First-principles data

We ran r2SCAN on the Hf1 Pt8(100) surface (I4/mmm, #139) (16.8 Å film) and found that its work function Φ is 5.20 eV.